{"compound": "Al12 Re1", "space_group": "Im-3, no. 204", "system": "crystal structure from r2SCAN", "method": "HSE06 + Boltzmann transport with a constant mean free path", "remark": "not checked against measurements", "transverse orbital magnetoresistance ratio averaged over three axes for field times mean free path of 100 T nm [%]": 1.9, "transverse orbital magnetoresistance ratio averaged over three axes for field times mean free path of 1000 T nm [%]": 31, "orbital LMR at B × MFP = 100 T nm (mean of three axes) [%]": 1.2, "orbital LMR at B × MFP = 1000 T nm (mean of three axes) [%]": 31}
{"compound": "B2 Os1 Sc1", "space_group": "Pnma, no. 62", "system": "crystal structure from r2SCAN, cell edges b, a, c in order of increasing length", "method": "PBEsol + Boltzmann transport with a constant mean free path", "remark": "not checked against measurements", "transverse orbital magnetoresistance ratio averaged over three axes for field times mean free path of 100 T nm [%]": 1.9, "transverse orbital magnetoresistance ratio averaged over three axes for field times mean free path of 1000 T nm [%]": 52, "orbital LMR at B × MFP = 100 T nm (mean of three axes) [%]": 1.1, "orbital LMR at B × MFP = 1000 T nm (mean of three axes) [%]": 19}
{"compound": "Zr9Ni11", "space_group": "I4/m", "system": "r2SCAN structure", "method": "LAK + Boltzmann transport with a constant mean free path", "remark": "not checked against measurements", "transverse orbital magnetoresistance ratio averaged over three axes for field times mean free path of 100 T nm [%]": 4.5, "transverse orbital magnetoresistance ratio averaged over three axes for field times mean free path of 1000 T nm [%]": 110, "orbital LMR at B × MFP = 100 T nm (mean of three axes) [%]": 2.2, "orbital LMR at B × MFP = 1000 T nm (mean of three axes) [%]": 31}
{"compound": "Ca4 Pd4 Si3", "space_group": "C2/c, no. 15", "system": "structure optimized with r2SCAN, axes chosen so that a > c > b", "method": "r2SCAN + Boltzmann transport with a constant mean free path", "remark": "not checked against measurements", "transverse orbital magnetoresistance ratio averaged over three axes for field times mean free path of 100 T nm [%]": 5.1, "transverse orbital magnetoresistance ratio averaged over three axes for field times mean free path of 1000 T nm [%]": 120, "orbital LMR at B × MFP = 100 T nm (mean of three axes) [%]": 2.9, "orbital LMR at B × MFP = 1000 T nm (mean of three axes) [%]": 49}
{"compound": "Mo1 Zn7", "space_group": "Fm-3m, no. 225", "system": "crystal structure from r2SCAN", "method": "r2SCAN + Boltzmann transport with a constant mean free path", "remark": "not checked against measurements", "transverse orbital magnetoresistance ratio averaged over three axes for field times mean free path of 100 T nm [%]": 1.1, "transverse orbital magnetoresistance ratio averaged over three axes for field times mean free path of 1000 T nm [%]": 39, "orbital LMR at B × MFP = 100 T nm (mean of three axes) [%]": 0.33, "orbital LMR at B × MFP = 1000 T nm (mean of three axes) [%]": 7.3}
{"compound": "Cu2 La1 Si2", "space_group": "I4/mmm, no. 139", "system": "crystal structure from r2SCAN", "method": "r2SCAN+SOC + Boltzmann transport with a constant mean free path", "remark": "not checked against measurements", "transverse orbital magnetoresistance ratio averaged over three axes for field times mean free path of 100 T nm [%]": 0.76, "transverse orbital magnetoresistance ratio averaged over three axes for field times mean free path of 1000 T nm [%]": 24, "orbital LMR at B × MFP = 100 T nm (mean of three axes) [%]": 0.54, "orbital LMR at B × MFP = 1000 T nm (mean of three axes) [%]": 20}
{"compound": "Be17 Nb2", "space_group": "R-3m, no. 166", "system": "crystal structure from r2SCAN", "method": "PBEsol + Boltzmann transport with a constant mean free path", "remark": "not checked against measurements", "transverse orbital magnetoresistance ratio averaged over three axes for field times mean free path of 100 T nm [%]": 1.8, "transverse orbital magnetoresistance ratio averaged over three axes for field times mean free path of 1000 T nm [%]": 46, "orbital LMR at B × MFP = 100 T nm (mean of three axes) [%]": 1.2, "orbital LMR at B × MFP = 1000 T nm (mean of three axes) [%]": 34}
{"compound": "Ge2 W1", "space_group": "Pnma, no. 62", "system": "crystal structure from r2SCAN, cell edges b, a, c in order of increasing length", "method": "HSE06 + Boltzmann transport with a constant mean free path", "remark": "not checked against measurements", "transverse orbital magnetoresistance ratio averaged over three axes for field times mean free path of 100 T nm [%]": 3.0, "transverse orbital magnetoresistance ratio averaged over three axes for field times mean free path of 1000 T nm [%]": 100, "orbital LMR at B × MFP = 100 T nm (mean of three axes) [%]": 1.1, "orbital LMR at B × MFP = 1000 T nm (mean of three axes) [%]": 15}
{"compound": "Y1 Zn12", "space_group": "I4/mmm, no. 139", "system": "crystal structure from r2SCAN", "method": "LAK + Boltzmann transport with a constant mean free path", "remark": "not checked against measurements", "transverse orbital magnetoresistance ratio averaged over three axes for field times mean free path of 100 T nm [%]": 3.0, "transverse orbital magnetoresistance ratio averaged over three axes for field times mean free path of 1000 T nm [%]": 73, "orbital LMR at B × MFP = 100 T nm (mean of three axes) [%]": 1.9, "orbital LMR at B × MFP = 1000 T nm (mean of three axes) [%]": 31}
{"compound": "Li5 Na1 Sn4", "space_group": "R3m, no. 160", "system": "crystal structure from r2SCAN", "method": "PBEsol + Boltzmann transport with a constant mean free path", "remark": "not checked against measurements", "transverse orbital magnetoresistance ratio averaged over three axes for field times mean free path of 100 T nm [%]": 2.6, "transverse orbital magnetoresistance ratio averaged over three axes for field times mean free path of 1000 T nm [%]": 59, "orbital LMR at B × MFP = 100 T nm (mean of three axes) [%]": 1.4, "orbital LMR at B × MFP = 1000 T nm (mean of three axes) [%]": 23}
{"compound": "Al2 La1 Pd2", "space_group": "P4/nmm, no. 129", "system": "crystal structure from r2SCAN", "method": "r2SCAN+SOC + Boltzmann transport with a constant mean free path", "remark": "not checked against measurements", "transverse orbital magnetoresistance ratio averaged over three axes for field times mean free path of 100 T nm [%]": 2.9, "transverse orbital magnetoresistance ratio averaged over three axes for field times mean free path of 1000 T nm [%]": 73, "orbital LMR at B × MFP = 100 T nm (mean of three axes) [%]": 1.3, "orbital LMR at B × MFP = 1000 T nm (mean of three axes) [%]": 21}
{"compound": "Ge1 Hf1 Ru1", "space_group": "P-62m, no. 189", "system": "crystal structure from r2SCAN", "method": "HSE06 + Boltzmann transport with a constant mean free path", "remark": "not checked against measurements", "transverse orbital magnetoresistance ratio averaged over three axes for field times mean free path of 100 T nm [%]": 1.2, "transverse orbital magnetoresistance ratio averaged over three axes for field times mean free path of 1000 T nm [%]": 51, "orbital LMR at B × MFP = 100 T nm (mean of three axes) [%]": 0.43, "orbital LMR at B × MFP = 1000 T nm (mean of three axes) [%]": 12}
{"compound": "Mg3FeAl9Si5", "space_group": "P-62m", "system": "r2SCAN structure", "method": "PBEsol + Boltzmann transport with a constant mean free path", "remark": "not checked against measurements", "transverse orbital magnetoresistance ratio averaged over three axes for field times mean free path of 100 T nm [%]": 2.7, "transverse orbital magnetoresistance ratio averaged over three axes for field times mean free path of 1000 T nm [%]": 72, "orbital LMR at B × MFP = 100 T nm (mean of three axes) [%]": 1.3, "orbital LMR at B × MFP = 1000 T nm (mean of three axes) [%]": 25}
{"compound": "In1 Lu1 Pd1", "space_group": "P-62m, no. 189", "system": "crystal structure from r2SCAN", "method": "HSE06 + Boltzmann transport with a constant mean free path", "remark": "not checked against measurements", "transverse orbital magnetoresistance ratio averaged over three axes for field times mean free path of 100 T nm [%]": 2.4, "transverse orbital magnetoresistance ratio averaged over three axes for field times mean free path of 1000 T nm [%]": 52, "orbital LMR at B × MFP = 100 T nm (mean of three axes) [%]": 0.90, "orbital LMR at B × MFP = 1000 T nm (mean of three axes) [%]": 13}
{"compound": "Ga3 Rh1", "space_group": "Cmcm, no. 63", "system": "structure optimized with r2SCAN, axes chosen so that b > c > a", "method": "r2SCAN + Boltzmann transport with a constant mean free path", "remark": "not checked against measurements", "transverse orbital magnetoresistance ratio averaged over three axes for field times mean free path of 100 T nm [%]": 1.1, "transverse orbital magnetoresistance ratio averaged over three axes for field times mean free path of 1000 T nm [%]": 38, "orbital LMR at B × MFP = 100 T nm (mean of three axes) [%]": 0.61, "orbital LMR at B × MFP = 1000 T nm (mean of three axes) [%]": 15}
{"compound": "Al1 La3", "space_group": "Pm-3m, no. 221", "system": "crystal structure from r2SCAN", "method": "PBEsol + Boltzmann transport with a constant mean free path", "remark": "not checked against measurements; the lattice has imaginary phonons at 295 K in one or more functionals", "transverse orbital magnetoresistance ratio averaged over three axes for field times mean free path of 100 T nm [%]": 1.9, "transverse orbital magnetoresistance ratio averaged over three axes for field times mean free path of 1000 T nm [%]": 45, "orbital LMR at B × MFP = 100 T nm (mean of three axes) [%]": 1.5, "orbital LMR at B × MFP = 1000 T nm (mean of three axes) [%]": 37}
{"compound": "In1 Ru1 Sc2", "space_group": "P4/mmm, no. 123", "system": "crystal structure from r2SCAN", "method": "r2SCAN+SOC + Boltzmann transport with a constant mean free path", "remark": "not checked against measurements", "transverse orbital magnetoresistance ratio averaged over three axes for field times mean free path of 100 T nm [%]": 1.0, "transverse orbital magnetoresistance ratio averaged over three axes for field times mean free path of 1000 T nm [%]": 31, "orbital LMR at B × MFP = 100 T nm (mean of three axes) [%]": 0.15, "orbital LMR at B × MFP = 1000 T nm (mean of three axes) [%]": 2.6}
{"compound": "Ag1 F3 Rb1", "space_group": "I4/mcm, no. 140", "system": "crystal structure from r2SCAN", "method": "HSE06 + Boltzmann transport with a constant mean free path", "remark": "not checked against measurements", "transverse orbital magnetoresistance ratio averaged over three axes for field times mean free path of 100 T nm [%]": 1.0, "transverse orbital magnetoresistance ratio averaged over three axes for field times mean free path of 1000 T nm [%]": 38, "orbital LMR at B × MFP = 100 T nm (mean of three axes) [%]": 0.52, "orbital LMR at B × MFP = 1000 T nm (mean of three axes) [%]": 11}
{"compound": "K1 P2 Rh2", "space_group": "I4/mmm, no. 139", "system": "crystal structure from r2SCAN", "method": "HSE06 + Boltzmann transport with a constant mean free path", "remark": "not checked against measurements", "transverse orbital magnetoresistance ratio averaged over three axes for field times mean free path of 100 T nm [%]": 0.76, "transverse orbital magnetoresistance ratio averaged over three axes for field times mean free path of 1000 T nm [%]": 29, "orbital LMR at B × MFP = 100 T nm (mean of three axes) [%]": 0.27, "orbital LMR at B × MFP = 1000 T nm (mean of three axes) [%]": 14}
{"compound": "Ta5N6", "space_group": "P63/mcm", "system": "r2SCAN structure", "method": "r2SCAN+SOC + Boltzmann transport with a constant mean free path", "remark": "not checked against measurements", "transverse orbital magnetoresistance ratio averaged over three axes for field times mean free path of 100 T nm [%]": 1.9, "transverse orbital magnetoresistance ratio averaged over three axes for field times mean free path of 1000 T nm [%]": 49, "orbital LMR at B × MFP = 100 T nm (mean of three axes) [%]": 0.54, "orbital LMR at B × MFP = 1000 T nm (mean of three axes) [%]": 13}
{"compound": "B2 LaMg", "system": "crystal structure from r2SCAN", "method": "r2SCAN + Boltzmann transport with a constant mean free path", "remark": "not checked against measurements", "transverse orbital magnetoresistance ratio averaged over three axes for field times mean free path of 100 T nm [%]": 0.47, "transverse orbital magnetoresistance ratio averaged over three axes for field times mean free path of 1000 T nm [%]": 11, "orbital LMR at B × MFP = 100 T nm (mean of three axes) [%]": 0.25, "orbital LMR at B × MFP = 1000 T nm (mean of three axes) [%]": 7.6}
{"compound": "Ge1 Y1 Zn1", "space_group": "P63/mmc, no. 194", "system": "crystal structure from r2SCAN", "method": "r2SCAN+SOC + Boltzmann transport with a constant mean free path", "remark": "not checked against measurements", "transverse orbital magnetoresistance ratio averaged over three axes for field times mean free path of 100 T nm [%]": 3.1, "transverse orbital magnetoresistance ratio averaged over three axes for field times mean free path of 1000 T nm [%]": 77, "orbital LMR at B × MFP = 100 T nm (mean of three axes) [%]": 0.20, "orbital LMR at B × MFP = 1000 T nm (mean of three axes) [%]": 2.1}
{"compound": "O4 Pb1 Pt2", "space_group": "P-1, no. 2", "system": "r2SCAN-relaxed structure, a < b < c", "method": "HSE06 + Boltzmann transport with a constant mean free path", "remark": "not checked against measurements", "transverse orbital magnetoresistance ratio averaged over three axes for field times mean free path of 100 T nm [%]": 1.8, "transverse orbital magnetoresistance ratio averaged over three axes for field times mean free path of 1000 T nm [%]": 41, "orbital LMR at B × MFP = 100 T nm (mean of three axes) [%]": 0.83, "orbital LMR at B × MFP = 1000 T nm (mean of three axes) [%]": 19}
{"compound": "YMgGa", "space_group": "P-62m", "system": "r2SCAN structure", "method": "HSE06 + Boltzmann transport with a constant mean free path", "remark": "not checked against measurements", "transverse orbital magnetoresistance ratio averaged over three axes for field times mean free path of 100 T nm [%]": 2.1, "transverse orbital magnetoresistance ratio averaged over three axes for field times mean free path of 1000 T nm [%]": 110, "orbital LMR at B × MFP = 100 T nm (mean of three axes) [%]": 0.63, "orbital LMR at B × MFP = 1000 T nm (mean of three axes) [%]": 13}